Calculated properties

| formula | case | theory | remark | result |
|---|---|---|---|---|
| β-Si3N4(0001) with 6.0 OH and 6.0 NH per nm², carrying the product of O-H* + Ru(EtCp)2 → O-Ru(EtCp)* + EtCpH | H2 adsorbed, supercell area of 1.50 nm² | transition-state theory on r2SCAN+rVV10 | not checked against measurements; includes a rearrangement of the surface; the slab has a lower form | Arrhenius activation energy of molecular desorption (250 °C) 0.35 eV; log10 of the prefactor of molecular desorption in s⁻¹ (250 °C) 15.1; log10 of the rate constant of molecular desorption in s⁻¹ (150 °C) 10.9; log10 of the rate constant of molecular desorption in s⁻¹ (250 °C) 11.8; log10 of the rate constant of molecular desorption in s⁻¹ (350 °C) 12.3; log10 of the rate constant of molecular desorption in s⁻¹ (450 °C) 12.7 |
| amorphous Al₂O₃ with 7.2×10¹⁴ OH/cm² | Mo(CO)6 adsorbed on a full inhibitor layer of methanethiol (bound by MeSH + OH* → CH3S* + H2O; 4.5 per nm²), supercell area of 1.11 nm² | transition-state theory on rev-vdW-DF2//r2SCAN+rVV10 | not checked against measurements; one patch of a glass that a learned potential made; the slab has a lower form; with estimated vibrations | Arrhenius activation energy of molecular desorption (250 °C) 0.43 eV; log10 of the rate constant of molecular desorption in s⁻¹ (150 °C) 11.3; log10 of the rate constant of molecular desorption in s⁻¹ (250 °C) 12.3; log10 of the rate constant of molecular desorption in s⁻¹ (350 °C) 12.9 |
| amorphous SiO₂ with 4.1×10¹⁴ OH/cm² | tris(dimethylamino)(methyl)silane adsorbed, supercell area of 1.45 nm² | transition-state theory on HSE06-D3(BJ)//r2SCAN+rVV10 | not checked against measurements; one patch of a glass that a learned potential made; the slab has a lower form | Arrhenius activation energy of molecular desorption (250 °C) 1.18 eV; log10 of the rate constant of molecular desorption in s⁻¹ (150 °C) 6.3; log10 of the rate constant of molecular desorption in s⁻¹ (250 °C) 9.0; log10 of the rate constant of molecular desorption in s⁻¹ (350 °C) 10.8; log10 of the rate constant of molecular desorption in s⁻¹ (450 °C) 12.1 |
| clean (110) facet of W | acetone adsorbed, supercell area of 1.13 nm² | transition-state theory on rev-vdW-DF2//r2SCAN+rVV10 | this method missed its lab check on desorption; the adsorbed molecule has a nearly broken bond | Arrhenius activation energy of molecular desorption (250 °C) 1.90 eV; log10 of the rate constant of molecular desorption in s⁻¹ (150 °C) -3.9; log10 of the rate constant of molecular desorption in s⁻¹ (250 °C) 0.5; log10 of the rate constant of molecular desorption in s⁻¹ (350 °C) 3.4; log10 of the rate constant of molecular desorption in s⁻¹ (450 °C) 5.5 |